Relaxed structures from a DFT study of the aqueous cleavage of the Sn-O bond of Sn(CH3)(OH)2-OSn(OH)2CH3 (a cluster model of a tin-oxo resist) by H2PO4⁻; 3 further explicit waters

They can include metastable forms and fragments. Learned potentials proposed many of the starting structures.

An intermediate (2 C, 18 H, 12 O, 1 P and 2 Sn atoms, charge -1, singlet), relaxed in B3LYP-D4 in a continuum of water:
35
pbc="F F F"
C 0.833 2.933 2.208
Sn 1.104 1.523 0.638
O -0.828 2.348 -0.363
O 1.806 2.033 -1.194
O 0.07 -0.182 0.731
Sn 0.267 -1.904 -0.256
C -0.182 -3.773 0.644
O 2.42 -1.989 0.742
O 1.361 -1.687 -1.911
O -3.461 -1.151 -2.82
P -2.595 -0.643 -1.702
O -3.582 -0.386 -0.453
O -1.868 0.668 -2.006
O -1.587 -1.737 -1.233
O -2.305 0.157 1.82
O 2.865 0.524 1.153
O 0.551 0.631 -3.198
H 1.621 2.78 2.956
H 0.893 3.942 1.779
H -0.16 2.764 2.647
H -1.502 2.553 0.305
H 2.742 1.788 -1.266
H -0.883 -3.579 1.468
H -0.656 -4.406 -0.117
H 0.74 -4.232 1.021
H 2.404 -2.429 1.607
H 1.046 -0.907 -2.432
H -1.38 0.044 1.449
H -1.263 1.665 -0.983
H -2.37 1.095 2.054
H -3.118 -0.146 0.402
H 3.663 0.921 0.77
H 2.697 -1.028 0.923
H 1.032 1.186 -2.537
H -0.376 0.624 -2.849

An intermediate (2 C, 18 H, 12 O, 1 P and 2 Sn atoms, charge -1, singlet), relaxed in B3LYP-D4 in a continuum of water:
35
pbc="F F F"
C -1.322 2.659 1.956
Sn 0.361 2.27 0.71
O 0.114 2.063 -1.325
O 1.308 4.088 0.452
O -0.117 0.116 0.653
Sn 0.634 -1.604 -0.263
C 1.668 -3.164 -1.294
O 2.511 -0.934 0.824
O 1.512 -0.084 -1.767
O -3.482 -1.31 -2.255
P -2.347 -0.667 -1.512
O -2.656 -0.131 -0.117
O -1.861 0.581 -2.415
O -1.119 -1.641 -1.425
O -2.681 -1.99 1.917
O 2.133 1.535 1.381
O -0.058 -2.602 1.411
H -1.311 3.716 2.25
H -2.227 2.422 1.38
H -1.251 2.006 2.836
H -1.162 1.148 -1.986
H -2.792 -1.322 1.2
H 2.027 -2.784 -2.259
H 2.511 -3.494 -0.673
H 0.96 -3.99 -1.447
H 2.653 -1.426 1.649
H 2.849 2.186 1.314
H -1.107 0.071 0.523
H 0.338 2.88 -1.799
H -1.742 -2.271 1.794
H 2.444 0.051 1.083
H 1.444 -0.407 -2.68
H 1.019 0.793 -1.732
H 0.66 4.794 0.3
H 0.086 -3.557 1.316

The products' complex (2 C, 18 H, 12 O, 1 P and 2 Sn atoms, charge -1, singlet), relaxed in B3LYP-D4 in a continuum of water:
35
pbc="F F F"
C -0.8 -0.223 4.215
Sn -0.253 0.221 2.208
O -1.647 0.691 0.834
O 1.467 -0.354 1.334
O 0.558 2.128 2.353
Sn 0.574 -0.11 -2.138
C 1.491 0.059 -4.042
O -0.313 1.503 -1.327
O 1.022 -1.697 -0.974
O -1.329 -0.868 -2.542
P -2.306 -1.759 -1.689
O -3.143 -0.751 -0.758
O -1.483 -2.662 -0.768
O -3.294 -2.451 -2.58
O 1.057 3.44 0.089
O 2.429 0.749 -0.933
O -1.045 -1.979 1.729
H -1.885 -0.389 4.243
H -0.269 -1.134 4.521
H -0.518 0.625 4.852
H -1.181 1.084 0.044
H 1.282 -1.04 0.644
H 1.052 0.923 -4.558
H 1.291 -0.866 -4.599
H 2.57 0.202 -3.897
H 0.303 2.17 -0.938
H 0.186 -2.22 -0.884
H -2.579 -0.256 -0.082
H -0.479 -2.681 2.087
H 2.017 3.42 -0.031
H 0.896 2.974 0.96
H 0.074 2.677 2.988
H 2.215 0.508 0.012
H 3.259 0.289 -1.141
H -1.218 -2.226 0.767

The reactants' complex (2 C, 18 H, 12 O, 1 P and 2 Sn atoms, charge -1, singlet), relaxed in B3LYP-D4 in a continuum of water:
35
pbc="F F F"
C 0.819 3.783 -0.015
Sn -0.068 1.837 -0.021
O -1.973 2.357 0.539
O -0.583 1.579 -2.031
O -0.422 -0.111 0.388
Sn 0.694 -1.663 0.926
C -0.166 -3.562 1.326
O 1.001 -0.804 2.803
O 2.614 -1.311 0.339
O -4.302 -1.615 -2.112
P -2.916 -1.118 -1.839
O -2.776 -0.869 -0.265
O -2.774 0.329 -2.505
O -1.769 -1.997 -2.305
O 0.609 -2.218 -1.346
O 2.1 1.056 -0.744
O 0.69 1.73 2.257
H 0.194 4.434 0.612
H 1.837 3.725 0.392
H 0.84 4.153 -1.049
H -2.568 1.592 0.503
H 0.144 1.165 -2.52
H 0.542 -4.333 0.995
H -0.358 -3.64 2.404
H -1.101 -3.628 0.753
H 1.805 -1.115 3.246
H 3.178 -1.152 1.114
H -1.838 -0.561 0.007
H -1.883 0.802 -2.32
H -0.334 -2.103 -1.718
H 1.173 -1.637 -1.88
H 2.408 0.183 -0.361
H 2.801 1.696 -0.542
H 1.502 2.235 2.419
H 0.879 0.781 2.549
